First-principles data

At the r²SCAN level, MgIn2F8 in C2/m, no. 12 shows a pressure derivative of the band gap of 7.7 meV/GPa, a computed ∂E_g/∂(ln V) of -0.53 eV and a bulk modulus of 69.6 GPa.
At the r2SCAN+rVV10 level, Cd2TeSe in I-42d, no. 122 shows a pressure derivative of the band gap of 56.4 meV/GPa, a computed ∂E_g/∂(ln V) of -2.71 eV, a computed direct-gap volume deformation potential a_V of -2.71 eV and a bulk modulus of 48.1 GPa.
According to r²SCAN, SrAg2O2 in I41/amd, no. 141 has a pressure derivative of the band gap of -3.8 meV/GPa, a computed ∂E_g/∂(ln V) of 0.25 eV, a computed direct-gap volume deformation potential a_V of 0.25 eV and a bulk modulus of 64.8 GPa.
At the r²SCAN level, Zn3BeO4 in I-42m shows a pressure derivative of the band gap of 16.3 meV/GPa, a computed ∂E_g/∂(ln V) of -2.71 eV, a computed direct-gap volume deformation potential a_V of -2.71 eV and a bulk modulus of 166 GPa.
According to r2SCAN+U, Sr2GdMoO6 in P21/c, no. 14 has a pressure derivative of the band gap of -7.8 meV/GPa, a computed ∂E_g/∂(ln V) of 1.10 eV, a computed direct-gap volume deformation potential a_V of 0.81 eV, a d ln M/d ln V of 0.09 and a bulk modulus of 142 GPa.
According to r²SCAN, KH2PO3S in Cm, no. 8 has a pressure derivative of the band gap of 152 meV/GPa, a computed ∂E_g/∂(ln V) of -3.77 eV, a computed direct-gap volume deformation potential a_V of -4.18 eV and a bulk modulus of 24.9 GPa.
At the r²SCAN level, CuSnAsS4 in Imma, no. 74 shows a pressure derivative of the band gap of 4.3 meV/GPa, a computed ∂E_g/∂(ln V) of -0.34 eV, a computed direct-gap volume deformation potential a_V of -2.45 eV and a bulk modulus of 78.3 GPa.
At the r2SCAN+rVV10 level, GeTe (germanium monotelluride) in Pnma, no. 62 shows a pressure derivative of the band gap of -220 meV/GPa, a computed ∂E_g/∂(ln V) of 4.92 eV, a computed direct-gap volume deformation potential a_V of 1.64 eV and a bulk modulus of 22.3 GPa. As measured, GeTe (R3m) has a bulk modulus of 49.9 GPa.